DFT results

a-InGaZnO4 (cooling rate 270 K/ps), Ga atom (bonded to 4 O; 3.56 Å from the defect) at interstitial H (charge +1; as a hydroxyl; nearest metals Ga at 2.3 Å, Zn at 2.5 Å, Zn at 2.6 Å, Ga at 2.6 Å and Zn at 2.8 Å) by LAK on r²SCAN geometries (remark: such values missed their lab check; a learned potential made the glass; includes a lasting rearrangement of the glass) → quadrupole coupling C_Q of ⁷¹Ga 19.4 MHz